compound	symmetry	theory	result
Ag2AlBO4	I-4	DFT-HSE06	theoretical band gap E<sub>g</sub> 2.48 eV
Al<sub>7</sub>Sc<sub>8</sub>CoF<sub>48</sub>(011) surface	R-3, No. 148	DFT-r2SCAN	specific surface energy 0.78 J/m2
Mn(NO3)2	Pa-3	r2SCAN+rVV10	maximum local moment m<sub>max</sub> 4.27 μB; saturation magnetic polarisation J<sub>s</sub> 0.00 T; min(E<sub>non</sub>-FM) − E<sub>FM</sub> -1 meV per magnetic atom
W<sub>2</sub>MgO<sub>6</sub>	Pmn2<sub>1</sub>, No. 31	r2SCAN+U	magnetic moment 0.00 μB/atom